Simulation summary

Pt4Cu intermetallic in I4/mmm, #139
functional: r2SCAN
E_f: -0.1 eV atom⁻¹

Ca6Te2Se3 in C2/m
functional: LDA
modulus of rigidity (Hill average): 28.29 GPa
E_VRH: 69.64 GPa
polycrystalline Poisson's ratio ν (Hill average): 0.231
longitudinal wave speed cL in a polycrystal: 4.566 km/s
vt (polycrystal): 2.701 km/s

AgNi2Sn intermetallic in P4/mmm, #123
functional: PET-OMat-S (machine-learned potential)
atomic volume: 15 Å3/atom

Pb2CoZnO2Se2 in P3m1
functional: PBEsol
remark: not the ground state
E_f: -0.7 eV atom⁻¹